P at the Σ17 (530)[001] symmetric tilt grain boundary in bcc Mo, 1.15 solute atoms per nm² by GGA-PBEsol (remark: the same calculation in r2SCAN missed its lab check) → strongest-binding-site segregation energy, relative to the most stable site in bulk Mo (negative if bound) -1.60 eV